Computed values

According to r²SCAN, ScVP2O8 in C2/m has a lattice constant a of 7.892 Å, a lattice constant b of 5.273 Å, a lattice constant c of 6.480 Å, a density of 3.521 g/cm³, a mean distance to the nearest neighbour of 1.607 Å and a mean distance from P to its 4 nearest neighbours of 1.537 Å.